B3LYP-D4/C-PCM with no outer waters predicts that aqueous [Au(C2H8N2)2]³⁺ (square planar, singlet, ligand bound by 4 amine N; ligand, in any protonation state: ethylenediamine) has an Au–N_amine bond distance of 2.062 angstrom.